{"compound": "SrSiAsP", "space_group": "I2_12_12_1", "method": "HLE16", "remark": "doubtful", "average electron effective mass [m_0]": 0.49}
{"compound": "ZrSn3S6Se2", "space_group": "C2/m", "method": "AK13", "average electron effective mass [m_0]": 0.63}
{"compound": "Au6As2O6SeS", "space_group": "R3", "method": "AM05", "remark": "doubtful", "average electron effective mass [m_0]": 0.82}
{"compound": "Cs5AuI4", "space_group": "I4/mmm", "method": "TASK", "average electron effective mass [m_0]": 0.65}
{"compound": "SrCaNCl", "space_group": "P-3m1", "method": "PBEsol", "average electron effective mass [m_0]": 0.75}
{"compound": "VNIBr3", "space_group": "P-1", "method": "HSE06+D3(BJ)", "remark": "doubtful", "average electron effective mass [m_0]": 4.94}
{"compound": "Al4NP3", "space_group": "Cm", "method": "SOGGA", "remark": "doubtful", "average electron effective mass [m_0]": 0.40}
{"compound": "PbSbO2I", "space_group": "P2_1/m", "method": "r2SCAN+rVV10", "average electron effective mass [m_0]": 0.79}